[r2SCAN meta-GGA] alpha-quartz SiO2 (P3221), S on O's site, charge 0, atom: O with 2 Si at 1.61 to 1.63 Å, 3.1 Å from the defect: ground-state Bader charge of O = -1.61 e, change in O Bader charge relative to the perfect crystal = 0.01 e
[r2SCAN meta-GGA] monoclinic HfO₂, indium–hydrogen complex (In_Hf–Hᵢ), charge 0, atom: O with 1 H at 0.98 Å, 2 Hf at 2.16 to 2.25 Å and 1 In at 2.22 Å, 1.0 Å from the defect: ground-state Bader charge of O = -1.32 e, change in O Bader charge relative to the perfect crystal = -0.03 e
[r2SCAN on r2SCAN+rVV10 geometries] (0001) face of wurtzite-structure ZnO after hydroxylation, carrying 5.6 OH bridges per nm², O atom (bonded to Mo) of intact adsorbed MoO2Cl2, coverage 0.92 per nm² (remark: the slab has an unscreened polarization field; partly dissociated, with a bond stretched by over 18%; a bond of the surface opens; less sure, as electrons probably drifted into a level that the hole pulls down): final-state Bader charge of O, including the core-hole charge = -0.49 e, adsorbate's uptake of Bader electrons in response to core ionisation (overstates the charge transfer) = 0.38
[r2SCAN on r2SCAN+rVV10 geometries] clean RuAl(110) surface, O atom (bonded to H and C, and to Ru of the surface) of intact adsorbed iPrOH, coverage 1.00 per nm²: ground-state Bader charge of O = -1.19 e, final-state Bader charge of O, including the core-hole charge = -0.84 e, adsorbate's uptake of Bader electrons in response to core ionisation (overstates the charge transfer) = 0.41
[r2SCAN on r2SCAN+rVV10 geometries] (0001)-oriented α-Al₂O₃ with its surface hydroxylated to 15.3 bridging OH per nm², surface O atom (bonded to 2 Al, and to Hf of the adsorbate; accepting an H bond from O; level with the adsorbate-free surface's top heavy atom) beside the adsorbed product of the step O-H* + Hf(NEt2)4 → O-Hf(NEt2)3* + HNEt2, coverage 0.73 per nm² (remark: the product may have lower forms): ground-state Bader charge of O = -1.51 e, final-state Bader charge of O, including the core-hole charge = -0.88 e
[r2SCAN on r2SCAN+rVV10 geometries] bare amorphous InGaZnO4, surface O atom (bonded to 2 Zn, and to C of the adsorbate; 0.8 Å below the adsorbate-free surface's top heavy atom) beside intact adsorbed hexafluorobutadiene, coverage 0.86 per nm² (remark: one small patch, and a learned potential made the glass; a bond of the surface opens): ground-state Bader charge of O = -1.22 e, final-state Bader charge of O, including the core-hole charge = -0.73 e
[r2SCAN on r2SCAN+rVV10 geometries] dimerized Si(100) (2×1) fully covered by OH/H pairs, one per dimer, with the OH groups in line along one side of the row, surface O atom (bonded to H and Si, and to Ga of the adsorbate; donating an H bond to O; level with the adsorbate-free surface's top heavy atom) beside intact adsorbed GaMe3, coverage 0.85 per nm²: ground-state Bader charge of O = -1.50 e, final-state Bader charge of O, including the core-hole charge = -0.93 e
[r2SCAN meta-GGA] monoclinic ZrO₂ (#14), hydrogen–hydrogen complex (Hᵢ–Hᵢ), charge 0, atom: O with 3 Zr at 2.04 to 2.19 Å, 1.9 Å from the defect: ground-state Bader charge of O = -1.30 e, change in O Bader charge relative to the perfect crystal = 0.00 e